When Ag substituting for Ru in Ta2RuCo5 (Cmmm) (1 in 4) is calculated with DFT-PBEsol, the average DOS within approximately ±0.4 eV of the Fermi level is 1.075 states/eV per atom.

When Na substituting for Pt in PtCu3 (Pm-3m) (25% Na) is calculated with DFT (r2SCAN), the average DOS within approximately ±0.4 eV of the Fermi level is 0.324 states/eV per atom.

When MnFe2Pd4Ni5 (P4/mmm) is calculated with rVV10, the average DOS within approximately ±0.4 eV of the Fermi level is 0.928 states/eV per atom, the spin polarization near the Fermi level is -38.39 % and the maximum atom-resolved spin moment is 3.256 μ_B.

When substitutional Pb on the Ge site in Au3Cu2Ge (No. 123) (1/4 substitution) is calculated with HISS, the average DOS within approximately ±0.4 eV of the Fermi level is 0.259 states/eV per atom.